Computed values

As2O3 [C2]; rev-vdW-DF2; mean separation ⟨d⟩ between oxygen and its 2 closest neighbors: 1.824 Å